First-principles data

According to PBE+D3(BJ), a Sb_Te center in In2Ga2Se3Te (space group No. 156) (substituted fraction x = 1/4) (remark: doubtful) has a total magnetic moment per cell of 0.304 μ_B and a largest local spin magnetic moment μ_spin of 0.020 μ_B. According to DFT-PBEsol, a V_Te (q = 0) center in zinc-blende CdTe (Te-rich environment, 32 atoms per supercell) has a formation energy of 2.57 eV. At the HSE03 level, a Cl_S center (4-fold site) in In2V2O3S3 (space group No. 5) (doped with 11.1% chlorine) shows a total magnetic moment per cell of 12.17 μ_B and a largest local spin magnetic moment μ_spin of 1.492 μ_B. According to DFT-PBEsol, Ga substituting for Ge (6-fold site) in Ge3Si3N8 (space group R-3m) (1 in 6) has a lattice constant a of 5.645 Å, a cell length c of 13.88 Å, an average nearest-neighbor distance at the 6-coordinate dopant site of 2.005 Å and a ΔV/V (per-atom volumes) of 0.466 %. At the DFT-PBEsol level, a (1 0 0) slab of TaNbSb2 (space group No. 44) (5.5 Å thick) shows a ⟨dNN⟩ of 2.790 Å, a slab thickness between the outermost nuclei of 4.792 Å and a minimum nearest-neighbour distance of 2.657 Å. At the DFT-PBE level, a B_Sn center in zinc-blende SnC (doped with 25% boron) shows a lattice constant a of 4.769 Å, an average nearest-neighbor distance at the 4-coordinate dopant site of 1.748 Å and a ΔV/V (per-atom volumes) of -17.19 %. At the DFT-PBE level, HfGeZrTiO8 (space group No. 3) shows an excess enthalpy over a mechanical mixture of C222 Hf2ZrTiO8 and C222 Ge2ZrTiO8 of 7.452 meV atom⁻¹. At the DFT-PBE level, a (0001) slab of hexagonal Gd2O3 (space group No. 164) (11.9 Å thick) shows a surface energy γ of 0.71 J m-2.